* NbNiSi (Pnma, No. 62), (001) facet, 10.5 Å slab: r2SCAN density of states N(E) averaged over approximately E_F ± 0.2 eV 0.758 states/eV per atom
* Ba2V3O9 (P21), Ti substituting for V (site 3 of 3), 1 in 6: PBEsol+DMFT largest paramagnetic-state d-shell local moment at long times 1.001 Bohr magnetons, maximum short-time (τ = 0) d-shell moment 1.578 Bohr magnetons
* Na2CdPbO4 (P2/m): r2SCAN a-axis length 5.773 Å, cell parameter along the b axis 3.335 Å, cell length c 5.779 Å
* HNiOCl (R3m, No. 160): PBEsol+U total magnetic moment per atom 0.50 μ_B/atom
* Sc2S3 (P-3m1): rev-vdW-DF2 ΔH_f -2.03 eV atom⁻¹ [experiment: Sc2S3 (Fddd): formation enthalpy = -1171.5 kJ/mol (298 K)]
* YCuF6 (R-3, No. 148), point defect V_F^×, 32-atom host supercell: PBEsol net μ_spin per cell 7 Bohr magnetons, maximum spin magnetic moment on a single atom 1.155 Bohr magnetons
* ZnGeSn2O6 (R3, No. 146), point defect Al_Zn, 1/4 substitution: PBEsol (remark: doubtful: this method may have relaxed the cell to another structure than the given one) theoretical maximum gap around the Fermi energy 0.927 eV
* chalcopyrite CdGeP2, point defect Re_Cd, 1/10 substitution: HSE06 theoretical maximum gap around the Fermi energy 1.022 eV, theoretical energy of the lowest unoccupied state relative to the highest occupied state 0.000 eV [experiment: undoped CdGeP2 (I-42d): band gap = 1.8 eV]
* HfCoAl2 (Cmcm, No. 63): PBEsol lowest q = 0 optical phonon frequency ν_opt (minus sign if imaginary) 101.5 cm^-1
* Zn2In3 (P4/mbm, No. 127), (100) facet, 3.6 Å slab: HSE06 (remark: doubtful) vacuum work function 3.91 eV
* ordered In0.4Al0.6Sb (I-4m2, No. 119), point defect V_In^×, 30-atom supercell, elemental reference states: HSE06 (remark: doubtful: it includes the strain energy of another functional's geometry) formation energy 3.39 eV
* AuTlBr4 (C2/m), sheet, 3 layers: HISS+SOC conduction band minimum below the vacuum level 5.63 eV
* CsIF6 (R-3, No. 148), (11-20) facet, 8.1 Å slab: HSE06 theoretical bandgap 5.88 eV
* YAu2Si2 (I4/mmm, No. 139), point defect Sn_Si, 1/10 substitution: PBEsol substitutional energy 0.67 eV
* Ba2Bi2Se5 (P-3m1, No. 164), point defect V_Se^× (next to 3 Bi), 36-atom host supercell: TASK theoretical maximum gap around the Fermi energy 0.853 eV, theoretical energy of the lowest unoccupied state relative to the highest occupied state 0.853 eV
* inverse Heusler Fe2CoAl, (110) facet, 8.0 Å slab: HSE06 total magnetic moment per atom 1.75 μ_B/atom
* MgTaPt2 (P4/mmm, No. 123), (110) facet, 12.1 Å slab: r²SCAN+SOC density of states N(E) averaged over approximately E_F ± 0.2 eV 0.581 states/eV per atom
* In2AlNAs2 (P3m1, No. 156), (11-20) facet, 7.9 Å slab: r2SCAN valence band maximum below the vacuum level 5.28 eV
* Li2H6S3O (Cm): HSE06+D3 (remark: doubtful) hole eff. mass (directional harmonic avg.) 2.573 m_e
* CaPdAs2 (Cmcm, No. 63), (001) facet, 4.6 Å slab: HSE03 theoretical bandgap 0.00 eV
* ordered Ba2As0.5P0.5 (P4/mmm, No. 123), (101) facet, 8.8 Å slab: r2SCAN conduction band minimum below the vacuum level 1.76 eV
* ordered YAs0.2Sb0.8 (I4/mmm, No. 139): r2SCAN ΔH_f -1.48 eV atom⁻¹
* MgMoF5 (C2/c, No. 15), point defect Mg_Mo^×, 28-atom host supercell: DD-r²SCANH (remark: not the ground state) theoretical energy of the lowest unoccupied state relative to the highest occupied state 1.108 eV, net μ_spin per cell 8 Bohr magnetons, maximum spin magnetic moment on a single atom 2.002 Bohr magnetons
* RbKMoCl4Br2 (C2, No. 5): PBEsol volume 27.9 Å³/atom